Computed values

formula  space group  system  method  average Mn 2p3/2 binding energy in the initial-state approximation [eV]  largest initial-state Mn 2p3/2 core-level shift between any two sites [eV]
tetragonal C1 Mn3 Nb3  I41md  element: Mn  r2SCAN, initial state alone  638.38  0.41